Simulation summary

Compound  Space group  System  Functional  Remark  Result  lab value
Li$_{2}$MgGeSe$_{4}$  Pmn2$_{1}$  (010) facet  r²SCAN+rVV10  -  ionization potential 5.93 eV  -
hexagonal GST225  -  -  r²SCAN+D4  -  heat of formation -0.07 eV/atom  formation enthalpy -96.16 kJ/mol (layered tetradymite-like, 298 K, silver-saturated, extrapolated from 455-505 K, EMF of galvanic cells)
TaPt$_{9}$Sn$_{2}$  P6$_{3}$/mmc  -  r2SCAN meta-GGA  -  modulus of elasticity in shear 62 GPa; Young's modulus 171 GPa  -
VSbO$_{5}$  P2$_{1}$2$_{1}$2$_{1}$  -  r²SCAN+U  -  mean atomic volume 15.2 Å3/atom  -
CaSn2GeO7  Cmcm  -  HSEsol  -  calculated energy band gap 3.44 eV  -
Mo6N7  P63mc  -  r2SCAN meta-GGA  -  mean atomic volume 9.9 Å3/atom  -
La$_{2}$SiO$_{4}$Se  Pbcm  -  r²SCAN+rVV10  -  mean atomic volume 16.0 Å3/atom  -
Sr5Rh6Ga6  Im-3m  -  r2SCAN meta-GGA  -  net spin moment 0.00 μ_B/atom  -
rock-salt zinc monoxide  -  -  HSE06 hybrid DFT  -  net spin moment 0.00 μ_B/atom  ZnO (P63mc): saturation moment per atom 0.0045 μB (298 K, defect-induced, 480 nm sputtered oxygen-tuned film; thicker films diamagnetic, SQUID magnetometry)
V$_{2}$O$_{5}$ (divanadium pentoxide)  Pmc2$_{1}$  -  r2SCAN meta-GGA  -  crystallographic density D$_{x}$ 2.88 g/cm^3; signed distance to the hull of all other phases (positive above) 27 meV/atom; cohesive energy (E$_{coh}$) 5.81 eV/atom  V2O5 (Pmmn): cohesive energy 5.6292 eV per atom (0 K); V2O5 (rhombic, Pmmn): density 3.357 g/cm³ (291 K)
Mg12TiV5O18  C2/m  -  r²SCAN+U  -  crystallographic density D$_{x}$ 4.23 g/cm^3; signed distance to the hull of all other phases (positive above) 45 meV/atom  -
Ta$_{2}$Mo$_{16}$H$_{3}$Te$_{24}$  P-1  (010) facet  r2SCAN meta-GGA  -  surface energy γ 0.30 J m-2  -
Ba$_{6}$ZnAl$_{9}$  P3m1  -  r2SCAN meta-GGA  -  net spin moment 0.00 μ_B/atom  -
HfZr$_{2}$O$_{6}$  P4$_{2}$/mnm  -  HSE06 hybrid DFT  -  net spin moment 0.00 μ_B/atom  -
LiMg4Cd2AlTe8  I-4m2  -  r²SCAN+rVV10  -  compression modulus 36 GPa  -
TiHg  P4/nmm  no spin  r2SCAN meta-GGA  -  heat of formation -0.06 eV/atom  -
Na$_{3}$SbO$_{4}$ (trisodium antimonate)  P2/c  (10-1) facet  r2SCAN meta-GGA  -  ionization potential 5.37 eV  -
AlB2-type zirconium boride  P6/mmm  (11-22) facet  r2SCAN meta-GGA  -  work function 3.73 eV  ZrB2 (P6/mmm): work function 3.7 eV (probably effective work function, type uncertain, thermionic emission)
Rb$_{2}$YPd$_{5}$As$_{2}$  Cmcm  -  r2SCAN meta-GGA  -  crystallographic density D$_{x}$ 6.90 g/cm^3; signed distance to the hull of all other phases (positive above) 3 meV/atom; cohesive energy (E$_{coh}$) 3.87 eV/atom; density of states at the Fermi energy 0.36 per eV per atom  -
ScIn2W2N4  R-3m  -  r²SCAN+rVV10  -  calculated energy band gap 0.00 eV  -
SiTeS  P21/c  -  r²SCAN+D4  -  heat of formation -0.40 eV/atom  -
Ti$_{6}$O$_{11}$  C2/m  -  r2SCAN meta-GGA  -  modulus of elasticity in shear 76 GPa; Young's modulus 200 GPa  -
Cu$_{2}$BeGeS$_{4}$  I-42m  -  HSE06 hybrid DFT  -  calculated energy band gap 1.53 eV  -
RuIn$_{3}$  P4$_{2}$/mnm  -  r2SCAN meta-GGA  -  heat of formation -0.24 eV/atom  -
CuReO$_{4}$ (copper(I) perrhenate)  Cmcm  -  HSE06 hybrid DFT  -  calculated minimum direct band gap 1.87 eV; calculated band gap including spin-orbit coupling 1.78 eV  -
Pd$_{3}$PtGa$_{4}$  R3  slab: large  r2SCAN meta-GGA  −0.44 eV on another face  ΔE_H* (r2SCAN) 0.10 eV  -
Y7Bi3Te6  P-31m  -  r²SCAN+rVV10  -  average surface energy of the equilibrium crystal shape 0.60 J m-2; proportion of the equilibrium particle surface occupied by the dominant facet type 70 %; flatness of the Wulff polyhedron 1.14; elongation ratio of the Wulff shape 1; degree of sphericity of the equilibrium crystal habit 0.88; E$_{f}$ of a 5 nm nanoparticle -1.303 eV/atom  -
Ni2GeRe2TeO14  P-31c  -  r²SCAN+U+rVV10  -  calculated band gap including spin-orbit coupling 3.42 eV  -
T2-MgAl$_{2}$C$_{2}$  -  silicon atom occupying an aluminum lattice site  a hydrogen-like model (on r²SCAN's band mass)  a hydrogen-like estimate  depth of the donor charge transition level from the CBM 0.01 eV; deepest defect transition level, from the nearer of the VBM and CBM 0.01 eV  -
Cu$_{2}$InAlTe$_{4}$  I-4  -  HSE06 hybrid DFT  -  net spin moment 0.00 μ_B/atom  -
NaYMgWO$_{6}$  P2$_{1}$  -  r²SCAN+U  -  mean atomic volume 11.4 Å3/atom  -
Ag$_{13}$Zn$_{2}$  P-1  (010) facet  r2SCAN meta-GGA  -  surface energy γ 0.98 J m-2  -